Computed values

According to HSE06, GaRbBrCl₂ (#1) (remark: doubtful: it includes the strain energy of another functional's geometry) has an energy of mixing from RbGaCl3 and RbGaBr3 in the C2/m structure of 0.351 meV/atom.